DFT results

We ran PBEsol on cubic AgAuMgZr (space group F-43m, no. 216) and found that its single-crystal elastic constant C44 is 60.44 GPa, its direction-averaged ωp is 4.051 eV, its direction-averaged ρλ is 16.37 10⁻¹⁶ Ω m², its ν (Hill average) is 0.352, its longitudinal wave velocity of the polycrystalline aggregate is 4.215 km/s and its aggregate shear-wave velocity VS is 2.015 km/s.
When rhombohedral AsCdPSn (space group R3m, no. 160) is calculated with PET-OMAD-S (machine-learned potential), the single-crystal elastic constant C44 is 14.54 GPa, the ν (Hill average) is 0.329, the longitudinal wave velocity of the polycrystalline aggregate is 3.897 km/s, the aggregate shear-wave velocity VS is 1.966 km/s and the Debye temperature ΘD from the average sound velocity is 219.6 K.